We ran DFT-PBE on a sheet of PbO (uniaxially strained in-plane by +6%, normal to a shortest lattice vector, remaining dimensions unchanged) and found that its ⟨d_NN⟩ is 2.364 Å, its vertical distance between the top and bottom atoms is 2.279 Å, its shortest center-to-vertex distance in the O coordination polyhedron is 2.364 Å and its maximum distance from O to its first-shell neighbors is 2.407 Å.

When GeSnS3Se (No. 156) (with the lattice vectors of ZrSnS3Se) is calculated with rVV10, the ⟨d_NN⟩ is 2.610 Å and the average distance from the Ge site to its 6 nearest neighbors is 2.602 Å.

When Ta2InSnS4 (P-6m2) (+1.5% uniaxial strain along [0001], other dimensions held) is calculated with DFT-PBEsol, the ⟨d_NN⟩ is 2.557 Å, the shortest center-to-vertex distance in the Sn coordination polyhedron is 2.815 Å and the maximum distance from Sn to its first-shell neighbors is 2.850 Å.

We ran DFT-PBEsol on ZrGeO4 (No. 31) (with the lattice vectors of TiGeO4) and found that its ⟨d_NN⟩ is 1.894 Å and its average distance from the Zr site to its 6 nearest neighbors is 2.016 Å.

When FePdSi4 (No. 166) (-2.25% biaxial strain parallel to (0001), zero out-of-plane strain) is calculated with DFT (r2SCAN), the ⟨d_NN⟩ is 2.278 Å, the shortest center-to-vertex distance in the Si coordination polyhedron is 2.214 Å and the maximum distance from Si to its first-shell neighbors is 2.708 Å.

We ran rev-vdW-DF2 on MoWSSe3 (No. 156) (+3% uniaxial deformation along [0001], cell otherwise fixed) and found that its ⟨d_NN⟩ is 2.503 Å, its shortest center-to-vertex distance in the Se coordination polyhedron is 2.541 Å and its maximum distance from Se to its first-shell neighbors is 2.543 Å.

When Mg2SiO4 (Fd-3m) (+3.6% shear strain between [001] and [110]) is calculated with DFT-PBE, the ⟨d_NN⟩ is 1.793 Å, the shortest center-to-vertex distance in the Si coordination polyhedron is 1.677 Å and the maximum distance from Si to its first-shell neighbors is 1.684 Å.

When a sheet of ZrSnS2Se2 is calculated with DFT-PBEsol, the ⟨d_NN⟩ is 2.604 Å, the vertical distance between the top and bottom atoms is 3.230 Å, the lattice parameter a is 3.681 Å, the unit-cell edge length b is 6.534 Å and the average distance from the Zr site to its 6 nearest neighbors is 2.610 Å.

When LuAgF4 (No. 166) is calculated with DFT-PBE (remark: doubtful), the ⟨d_NN⟩ is 2.275 Å, the lattice parameter a is 3.934 Å, the lattice constant c is 20.12 Å and the average distance from the Lu site to its 8 nearest neighbors is 2.275 Å.

When Ru2Cl5Br (No. 38) (+3% biaxial strain parallel to (001), zero out-of-plane strain) is calculated with PBE+D3(BJ), the ⟨d_NN⟩ is 2.382 Å, the shortest center-to-vertex distance in the Br coordination polyhedron is 2.489 Å and the maximum distance from Br to its first-shell neighbors is 2.489 Å.

When CaGaAl2As (No. 156) (-3% uniaxial deformation along [0001], cell otherwise fixed) is calculated with DFT-PBE, the ⟨d_NN⟩ is 2.635 Å, the shortest center-to-vertex distance in the Ca coordination polyhedron is 2.979 Å and the maximum distance from Ca to its first-shell neighbors is 3.058 Å.

We ran DFT-PBE on InAlS3 (R3c) (+1.5% shear strain between [11-20] and [0001]) and found that its ⟨d_NN⟩ is 2.442 Å, its shortest center-to-vertex distance in the S coordination polyhedron is 2.406 Å and its maximum distance from S to its first-shell neighbors is 2.732 Å.

We ran PBE+D3(BJ) on NaGaSeTe (No. 160) (with the lattice vectors of InGaSeTe) and found that its ⟨d_NN⟩ is 2.751 Å and its average distance from the Na site to its 4 nearest neighbors is 2.977 Å.

We ran DFT (LDA) on Ta4NiAl11 (No. 21) (+2% biaxial strain parallel to (001), zero out-of-plane strain) and found that its ⟨d_NN⟩ is 2.630 Å, its shortest center-to-vertex distance in the Al coordination polyhedron is 2.534 Å and its maximum distance from Al to its first-shell neighbors is 2.941 Å.

When Cr7MoN8 (No. 8) ((001) biaxial strain, ε = -0.75%) is calculated with DFT-PBE (remark: doubtful: the cells may differ in a second way, such as a distortion that only some of them made, so their differences needn't come from the stated change), the ⟨d_NN⟩ is 1.981 Å, the shortest center-to-vertex distance in the Mo coordination polyhedron is 2.068 Å and the maximum distance from Mo to its first-shell neighbors is 2.106 Å.

When CsInCl2 (No. 63) (+4.5% shear deformation between [100] and [001]) is calculated with DFT-PBE, the ⟨d_NN⟩ is 3.171 Å, the shortest center-to-vertex distance in the Cl coordination polyhedron is 3.009 Å and the maximum distance from Cl to its first-shell neighbors is 3.565 Å.

When a sheet of SnI2 is calculated with DFT-PBEsol, the ⟨d_NN⟩ is 3.163 Å, the vertical distance between the top and bottom atoms is 3.684 Å, the lattice parameter a is 4.455 Å and the average distance from the Sn site to its 6 nearest neighbors is 3.163 Å.

We ran DFT-PBEsol on CdSiN2 (R3m) (on the lattice of ZnSiN2) and found that its ⟨d_NN⟩ is 1.759 Å and its average distance from the Cd site to its 4 nearest neighbors is 2.050 Å.

When MoAs (No. 109) (with the lattice vectors of TaAs) is calculated with DFT (r2SCAN), the ⟨d_NN⟩ is 2.615 Å and the average distance from the Mo site to its 6 nearest neighbors is 2.618 Å.

When CdZnSSe (No. 156) (+3% biaxial strain parallel to (11-20), zero out-of-plane strain) is calculated with DFT (r2SCAN), the ⟨d_NN⟩ is 2.487 Å, the shortest center-to-vertex distance in the Cd coordination polyhedron is 2.567 Å and the maximum distance from Cd to its first-shell neighbors is 2.712 Å.

We ran DFT-PBE on a sheet of Mo2TiS3Se3 and found that its ⟨d_NN⟩ is 2.459 Å, its vertical distance between the top and bottom atoms is 3.198 Å, its lattice parameter a is 5.725 Å and its average distance from the Mo site to its 6 nearest neighbors is 2.498 Å.

We ran DFT-PBEsol on CuAlAsCl (No. 160) (+2.4% biaxial strain parallel to (0001), zero out-of-plane strain) and found that its ⟨d_NN⟩ is 2.333 Å, its shortest center-to-vertex distance in the Al coordination polyhedron is 2.358 Å and its maximum distance from Al to its first-shell neighbors is 2.437 Å.

We ran DFT-PBEsol on Ca3PH3 (Pm-3m) (on the lattice of Ca3PF3) and found that its ⟨d_NN⟩ is 2.614 Å and its average distance from the H site to its 4 nearest neighbors is 2.614 Å.

We ran DFT-PBEsol on Cd2Zn2S3Se (No. 156) (+3% biaxial strain parallel to (0001), zero out-of-plane strain) and found that its ⟨d_NN⟩ is 2.464 Å, its shortest center-to-vertex distance in the Zn coordination polyhedron is 2.339 Å and its maximum distance from Zn to its first-shell neighbors is 2.503 Å.

When BiGaSb2Te6 (No. 160) (with the lattice vectors of BiInSb2Te6) is calculated with r²SCAN+D3(BJ), the ⟨d_NN⟩ is 2.999 Å and the average distance from the Ga site to its 6 nearest neighbors is 2.945 Å.

We ran DFT-PBE on NiCu (No. 12) (+3.6% shear deformation between [001] and [010]) and found that its ⟨d_NN⟩ is 2.468 Å, its shortest center-to-vertex distance in the Cu coordination polyhedron is 2.474 Å and its maximum distance from Cu to its first-shell neighbors is 2.595 Å.

We ran DFT-PBEsol on YAu (No. 221) (with the lattice vectors of YCu) and found that its ⟨d_NN⟩ is 2.959 Å and its average distance from the Au site to its 8 nearest neighbors is 2.959 Å.

We ran DFT-PBEsol on Li8VO6 (No. 148) (+2.25% biaxial strain parallel to (0001), zero out-of-plane strain) and found that its ⟨d_NN⟩ is 1.938 Å, its shortest center-to-vertex distance in the Li coordination polyhedron is 1.902 Å and its maximum distance from Li to its first-shell neighbors is 2.494 Å.

When Sc2InAlO6 (P-6m2) (on the lattice of Sc2GaAlO6) is calculated with DFT-PBEsol, the ⟨d_NN⟩ is 1.944 Å and the average distance from the In site to its 5 nearest neighbors is 1.981 Å.

We ran DFT (LDA) on Cs2YAsSe (P-6m2) (+2% biaxial strain in the (0001) plane, other dimensions held) and found that its ⟨d_NN⟩ is 3.111 Å, its shortest center-to-vertex distance in the As coordination polyhedron is 2.753 Å and its maximum distance from As to its first-shell neighbors is 2.753 Å.

When MnFeAs (No. 129) (+1.5% biaxial strain parallel to (001), zero out-of-plane strain) is calculated with DFT-PBEsol, the ⟨d_NN⟩ is 2.385 Å, the shortest center-to-vertex distance in the Fe coordination polyhedron is 2.350 Å and the maximum distance from Fe to its first-shell neighbors is 2.636 Å.

We ran DFT-PBE on Ce3Sn (No. 221) (with the lattice vectors of La3Sn) and found that its ⟨d_NN⟩ is 3.571 Å and its average distance from the Ce site to its 12 nearest neighbors is 3.571 Å.